wurtzite zinc oxide, Mo(Zn), charge +3, spin 1/2, about Cs symmetry, nucleus: Zn with 4 O at 1.95 to 2.09 Å, 3.46 Å from the atom with the most spin, mean of 2 alike / HSE06 hybrid DFT (remark: the isotropic part lacks core polarization) / isotropic hyperfine coupling constant of ⁶⁷Zn: 8.00 MHz / axial hyperfine parameter b(⁶⁷Zn) (where A∥ = a + 2b): 0.60 MHz
quartz (silica) (P3221), Os(Si), charge -1, spin 3/2, about C2 symmetry, nucleus: Si with 4 O at 1.60 to 1.63 Å, 3.01 Å from the atom with the most spin, mean of 2 alike / r²SCAN on HSE06 geometries / spin density integrated over the atom's Voronoi cell: 0.006 electrons
bimolecular gas-phase insertion step SiCl2 + Ti(CH3)Cl3 → Ti(SiCl2CH3)Cl3 / ωB97X-D3(BJ) / length of the reacting Ti–C bond in the first reactant: 2.01 Å / MBO(Ti–C) for the reacting bond in the first reactant: 1.20 / net charge on the Ti atom in reactant 1 by Hirshfeld partitioning: 0.45 e
amorphous GeSe, one H2 molecule, at one cell's lowest site, centred 2.36 Å from the nearest atom of the undisturbed glass, closest contact H to Se 2.84 Å, at rest / r²SCAN+rVV10 (remark: a learned potential made the glass; bonds of the glass change) / net charge of the molecule from Bader analysis: -0.03 e / guest molecule bond length: 0.750 Å / displacement of the most displaced atom of the amorphous host: 0.75 Å / glass strain energy: 0.14 eV / locked-in strain energy following removal of the guest species: 0.07 eV
tetragonal SrTiO3 (I4/mcm), Ag on Ti's site, charge 0, spin 1/2, about C1 symmetry, nucleus: Ti with 6 O at 1.87 to 2.05 Å, 3.96 Å from the atom with the most spin, mean of 2 alike / r²SCAN on HSE06 geometries (remark: this charge is never the stable one; some of the distortion may be the host's own) / spin density integrated over the atom's Voronoi cell: 0.023 electrons
SiO2 on Si(001), Si atom (bonded to 4 Si at 2.33 to 2.35 Å; 2.6 Å from the defect's centre; 6.4 Å into the Si from the other interface) at interstitial H (charge -1; 8.9 Å into the Si from the interface) in a stack / HSE06 ΔSCF (remark: atoms' shifts narrowly missed their lab check; one small model of the interface; the frozen core made Si's shifts 12% too large in test molecules) / ΔBE (Si 2p, same atom, with defect minus without): -0.59 eV
SiMe2(NMe2)2 adsorbed on fluorinated rutile SnO2(110), with 4.7 terminal F and 4.7 bridging F per nm², coverage 0.78 per nm², intact / r²SCAN+rVV10 (remark: the gap nearly closes, so it's sensitive to the cell and method) / Bader charge on the adsorbate (net, positive for electron loss): 0.98 e / vacuum level shift upon adsorption: -3.54 eV / absolute net spin population of the adsorbate from Hirshfeld analysis: 1.00 Bohr magnetons
bare monoclinic ZrO2(-111), band of the symmetric Si-C stretch of CH3 bonded to Si (one mode per cell) at the reacting site after the step SiMe3(NMe2) → SiMe3* + NMe2*, 1.3 nm² cell / rev-vdW-DF2 (remark: the product may have lower forms) / avg. bond length (stretching bonds): 1.878 Å
bixbyite indium oxide (Ia-3), V(In)–Sn(In) pair, In sites: CN = 6 to O, d_avg = 2.18 Å, and CN = 6 to O, d_avg = 2.19 Å, M = 2 μB (q = +2), 1 μB (q = +1) / HISS (remark: this method missed its lab check) / (+/2+) double donor level above the valence band: 1.12 eV / (+/2+) double donor level below the conduction band: 2.42 eV
cubic InAl3As4 (P-43m), P(As), atomically ordered alloy, each species in equilibrium with its pure elemental phase / r²SCAN with HSE06 band edges (remark: not checked against measurements) / defect formation enthalpy with the Fermi energy at midgap: -0.13 eV / lowest-formation-energy charge state at midgap: 0.00 e
amorphous Ta50C25N25 with one Ta atom replaced by Pt, site-averaged / r2SCAN meta-GGA (remark: not checked against measurements; a learned potential made the glass; some hops differ from the host atom's; sites were chosen for an easy hop of the host's atom) / Eb(solute–V_Ta), neighbouring pair, positive for attraction: -0.43 eV
Hf-O bond breaking by H2O in the water-solvated Hf(OH)3-OHf(OH)3 cluster model of HfO2, no further explicit waters, etchant at 1 mol/L, hydrolysis / ωB97M-V/C-PCM//B3LYP-D4 (remark: this method missed its lab check; the change with temperature is unreliable; the metal has fewer neighbors than in many solids, so may react far more easily than its film; the metal may hold too few waters; ωB97M-V's barriers on metals are below measured ones; forms with a further bridge, which can be much lower, were left out) / lg(k/s⁻¹) per bond from Eyring theory in pure H2O at 80 °C: 1.2 / lg(k/s⁻¹) per bond from Eyring theory in pure H2O at 160 °C: 3.3
H/GaN(10-10) with 4.1 H atoms nm⁻² adsorbed on the originally clean surface, removal of one surface atom as NH3(g), 0.99 nm² supercell / r²SCAN+rVV10 (remark: not checked against measurements; an upper bound) / E_rem, lowest value among the sites found, any ligands sourced from the surface: 4.12 eV
cubic ScAl (Pm-3m), vacancy-mediated migration of Mn, substituting for Al, as a complex with a vacant Al site / RPBE on r²SCAN geometries (remark: not checked against measurements) / binding energy of the solute–vacancy pair (positive values mean binding): 0.01 eV
alpha-alumina (R-3c), La(Al)–Ge(Al) pair, charge 0, spin 1/2, about C1 symmetry, nucleus: La with 9 O at 2.14 to 2.88 Å, part of the defect, 3.31 Å from the atom with the most spin / DD-PBE0 on HSE06 geometries (remark: this charge is never the stable one; the isotropic part lacks core polarization) / isotropic part of the ¹³⁹La hyperfine tensor: -2.53 MHz / anisotropic ¹³⁹La hyperfine coupling constant b (A∥ = a + 2b): 0.33 MHz
CH2OH adsorbed on Ir(211) precovered with 1.6 (MeCp) per nm², 1.82 nm² cell / RPBE//rev-vdW-DF2 (remark: the same calculation in rev-vdW-DF2 missed its lab check on clean surfaces; an adsorbed state may be short-lived; the clean surface's cell may differ in width) / ΔE_ads relative to the clean surface (positive = weaker adsorption): 0.16 eV